an adlayer of atomic Si on Mo(111), 1.2 nm² cell by optB88-vdW//rev-vdW-DF2 => integral formation energy per adsorbate at 17.5 nm⁻², SiH4(g)/H2(g) references -0.75 eV
overlayer of SiF on Si-terminated C54-phase TiSi2(111), lateral cell area: 1.36 nm² by rev-vdW-DF2 (remark: not checked against measurements; the surface itself rearranges) => mean formation energy per adsorbate at 11.7 per nm², referenced to HF(g), SiH4(g) and H2(g) -1.26 eV
N(CH3)2* adlayer on hexagonal MoSi2(10-11) (Si termination), lateral cell area: 1.07 nm² by RPBE//rev-vdW-DF2 (remark: not checked against measurements) => mean formation energy per adsorbate at 0.9 per nm², referenced to CH4(g), NH3(g) and H2(g) 1.94 eV, mean formation energy per adsorbate at 1.9 per nm², referenced to CH4(g), NH3(g) and H2(g) 2.14 eV, mean formation energy per adsorbate at 2.8 per nm², referenced to CH4(g), NH3(g) and H2(g) 2.25 eV
an adlayer of atomic N on Ru(0001), 1.02 nm² cell by rev-vdW-DF2 => average formation energy per adsorbate at a coverage of 1.0 nm⁻², relative to gas-phase N2 -1.21 eV, average formation energy per adsorbate at a coverage of 3.9 nm⁻², relative to gas-phase N2 -1.06 eV, average formation energy per adsorbate at a coverage of 5.9 nm⁻², relative to gas-phase N2 -0.85 eV, average formation energy per adsorbate at a coverage of 7.9 nm⁻², relative to gas-phase N2 -0.65 eV, average formation energy per adsorbate at a coverage of 9.8 nm⁻², relative to gas-phase N2 -0.42 eV, average formation energy per adsorbate at a coverage of 11.8 nm⁻², relative to gas-phase N2 -0.23 eV
adsorbed layer of H atoms on Co/Si-terminated CoSi2(110), lateral cell area: 1.21 nm² by optB88-vdW//rev-vdW-DF2 (remark: not checked against measurements) => average formation energy per adsorbate at a coverage of 0.8 nm⁻², relative to gas-phase H2 -0.23 eV, average formation energy per adsorbate at a coverage of 4.9 nm⁻², relative to gas-phase H2 -0.28 eV, average formation energy per adsorbate at a coverage of 7.4 nm⁻², relative to gas-phase H2 -0.27 eV, average formation energy per adsorbate at a coverage of 9.9 nm⁻², relative to gas-phase H2 -0.28 eV, average formation energy per adsorbate at a coverage of 12.4 nm⁻², relative to gas-phase H2 -0.26 eV, average formation energy per adsorbate at a coverage of 14.8 nm⁻², relative to gas-phase H2 -0.23 eV
adlayer of Me-amd on Si-terminated MnP-type RhSi(011) (axes b < a < c), 1.58 nm² cell, Me-amd: N,N'-dimethylacetamidinate by optB88-vdW//rev-vdW-DF2 (remark: not checked against measurements) => mean formation energy per adsorbate at 4.4 per nm², referenced to CH4(g), NH3(g) and H2(g) 3.39 eV
Ir(211) surface with a layer of adsorbed MeCp ligands, lateral cell area: 1.82 nm² by RPBE//rev-vdW-DF2 (remark: not checked against measurements; a forced packing, past saturation) => integral formation energy per adsorbate at 3.8 nm⁻², CH4(g)/H2(g) references 7.27 eV, integral formation energy per adsorbate at 4.4 nm⁻², CH4(g)/H2(g) references 8.17 eV
overlayer of SiF species on the NiSi(010) slab terminated by both Ni and Si atoms (bulk axes b < a < c), lateral cell area: 1.16 nm² by rev-vdW-DF2 (remark: not checked against measurements) => mean formation energy per adsorbate at 0.9 per nm², referenced to HF(g), SiH4(g) and H2(g) -2.10 eV, mean formation energy per adsorbate at 6.9 per nm², referenced to HF(g), SiH4(g) and H2(g) -2.19 eV, mean formation energy per adsorbate at 8.7 per nm², referenced to HF(g), SiH4(g) and H2(g) -1.90 eV, mean formation energy per adsorbate at 10.4 per nm², referenced to HF(g), SiH4(g) and H2(g) -1.69 eV, mean formation energy per adsorbate at 12.1 per nm², referenced to HF(g), SiH4(g) and H2(g) -1.51 eV, mean formation energy per adsorbate at 13.0 per nm², referenced to HF(g), SiH4(g) and H2(g) -1.39 eV
adlayer of Me-amd on Ru/Si-terminated CsCl-type RuSi(110), 1.7 nm² cell, Me-amd: N,N'-dimethylacetamidinate by r²SCAN+rVV10//rev-vdW-DF2 (remark: not checked against measurements) => mean formation energy per adsorbate at 0.6 per nm², referenced to CH4(g), NH3(g) and H2(g) 3.61 eV, mean formation energy per adsorbate at 1.2 per nm², referenced to CH4(g), NH3(g) and H2(g) 3.61 eV, mean formation energy per adsorbate at 1.8 per nm², referenced to CH4(g), NH3(g) and H2(g) 3.64 eV, mean formation energy per adsorbate at 2.4 per nm², referenced to CH4(g), NH3(g) and H2(g) 3.73 eV, mean formation energy per adsorbate at 2.9 per nm², referenced to CH4(g), NH3(g) and H2(g) 3.79 eV, mean formation energy per adsorbate at 3.5 per nm², referenced to CH4(g), NH3(g) and H2(g) 3.93 eV